thermal ALD of platinum films on Pt(111) from Pt(CH₂CHCH₂)₂, with (CH₃)₃CNH₂ as the second reactant, doses: 10 Pa for 2 s then 100 Pa for 10 s, with 5 s purges / a mean-field microkinetic model on rev-vdW-DF2 (worse than guessing on published processes) (remark: this model missed its lab check; the precursor already loosens a ligand as it lands; the model has no sink for the precursor's carbon, so any that stays limits growth; self-limited growth, with solid C favoured; growth that counts as self-limited may still rise with the dose) / net Pt growth per cycle at 300 °C: 1.2 atoms/nm²